Simulation summary

a (001)-oriented orthorhombic Ga₂PtLa surface (space group #63) (t_film = 8.6 Å) was studied in mTASK, where its average DOS within approximately ±0.2 eV of the Fermi level equals 0.734 states/eV per atom.
monoclinic Ti₃Zr₂Ge₄ (space group #14) was studied in DFT (LDA) (remark: doubtful: it includes the strain energy of another functional's geometry), where its formation enthalpy equals -0.9 eV/atom.